Simulation summary

Crystal  Symmetry  System  Method  Volume [Å³ per atom]
Sc6RhP2  P-62m  -  r²SCAN  19
TiGeO4  I-4m2, tetragonal  +2.4% biaxial strain in the (001) plane  PET-OMAD-S+D3(BJ) (machine-learned potential)  11